First-principles data

When wurtzite SiC (+1.6% (0001) biaxial strain) is calculated with PET-OMat-S (machine-learned potential), the energy relative to the unstrained cell is 9.430 meV/atom and the mean in-plane stress, positive in tension is 8.706 GPa.